Simulation summary

Q: What does r2SCAN with HSE06 band edges give for Ni in contact with Cd2SeTe(001) (remark: this method failed a lab check: a barrier's change between two contacts on one III–V crystal; this method failed a lab check: a barrier's change between two nitrides or other such compounds on Si or Ge)?
A: The n-type Schottky barrier is 0.22 eV and the p-type Schottky barrier is 0.87 eV.

Task: estimate the r2SCAN+rVV10 with HSE06 band edges result for a Pnma Sb2Se3(100)/P63/m Si3N4(10-10) stack.
Answer: barrier height for holes going from Sb2Se3 to Si3N4 0.88 eV and barrier height for electrons going from Si3N4 to Sb2Se3 -3.57 eV

Q: What does r2SCAN+rVV10 give for F-43m ZnS(110)/Pmc21 InGaN2(100) [wurtzite (11-20)]?
A: The work of interfacial separation is 0.92 J m-2, the minimum interfacial distance is 1.96 Å and the interface dipole is 0.95 eV.

Q: What does r²SCAN give for HfIr3 in contact with 4H-SiC(000-1)?
A: The γ_int is 1.23 J m-2.

Task: estimate the r²SCAN result for crystalline V on amorphous HfO2 (remark: a learned potential made the glass).
Answer: work function Φ of the detached electrode 4.660 eV and unrelaxed Wad 3.660 J m-2

Q: What does r2SCAN+rVV10 with HSE06 band edges give for R-3m PdCoO2(0001) deposited on P42/mnm MnF2(101) (remark: this method failed a lab check: a barrier's change between two metals on one substrate)?
A: The n-type Schottky barrier is 2.37 eV and the p-type Schottky barrier is 2.45 eV.

Task: estimate the r2SCAN+rVV10 result for R-3m Ba2NF(10-14)/Fddd Ag2SO4(011).
Answer: work of interfacial separation 1.46 J m-2, minimum interfacial distance 2.05 Å and interface dipole -3.34 eV

Task: estimate the HSE06 + spin-orbit coupling result for the Ga0.5Al0.5P–In0.125Al0.25Ga0.625P heterointerface, coherently strained to (110)-oriented GaP.
Answer: barrier height for electrons going from Ga0.5Al0.5P to In0.125Al0.25Ga0.625P 0.066 eV, barrier height for holes going from Ga0.5Al0.5P to In0.125Al0.25Ga0.625P -0.245 eV, calculated band gap of Ga0.5Al0.5P 2.200 eV and calculated band gap of In0.125Al0.25Ga0.625P 2.021 eV